Calculated properties

Calculations on 4H-SiC (P63mc) with O on 6.25% of the C sites (3.0×10²¹ cm⁻³) (periodic array of neutral dopants, site beside 4 Si (hexagonal), at the undoped r2SCAN lattice, site symmetry m, no spin-orbit coupling) with TASK on r²SCAN geometries (remark: not checked against measurements; the structure may be peculiar to so small a cell; another form is close in energy, and other methods may prefer it; the conduction band edge is ill-defined) yield a shift on doping of the fourth-lowest level into which the conduction band edge splits of 0.562 eV, a spectral weight of the fourth-lowest level into which the conduction band edge splits of 8 %, a shift on doping of the fifth-lowest level into which the conduction band edge splits of 0.671 eV and a spectral weight of the fifth-lowest level into which the conduction band edge splits of 9 %.

Calculations on Zn-substituted 4H-SiC (P63mc, 6.25% of Si atoms replaced, dopant density 3.0×10²¹ cm⁻³) (periodic array of neutral dopants, site beside 4 C (hexagonal), at the undoped r2SCAN lattice, site symmetry 3m, no spin-orbit coupling) with DFT-r2SCAN (remark: not checked against measurements; another form is close in energy, and other methods may prefer it; its carriers are neither clearly free nor bound) yield a shift on doping of the fourth-lowest level into which the conduction band edge splits (minority spin) of 0.684 eV and a spectral weight of the fourth-lowest level into which the conduction band edge splits (minority spin) of 9 %.

Calculations on Tl-substituted 4H-SiC (P63mc, 6.25% of C atoms replaced, dopant density 3.0×10²¹ cm⁻³) (periodic array of neutral dopants, site beside 4 Si (hexagonal), at the undoped r2SCAN lattice, site symmetry 3m, no spin-orbit coupling) with LAK on r²SCAN geometries (remark: not checked against measurements; the structure may be peculiar to so small a cell; another form is close in energy, and other methods may prefer it; the conduction band edge is ill-defined) yield a shift on doping of the fourth-lowest level into which the conduction band edge splits of 0.430 eV and a spectral weight of the fourth-lowest level into which the conduction band edge splits of 20 %.